compound  case  method  remark  A_iso(⁶⁹Ga) [MHz]  dipolar hyperfine coupling T(⁶⁹Ga) (A∥ = A_iso + 2T) [MHz]
wurtzite gallium nitride  Zn substitutional on Ga next to an In substitutional on Ga (Zn_{Ga}–In_{Ga}), charge 0, spin 1/2, about Cs symmetry, nucleus: Ga with 4 N at 1.94 to 1.96 Å, 1.94 Å from the atom with the most spin  PBEsol on HSE06 geometries  the isotropic part lacks core polarization  -35.8  -0.96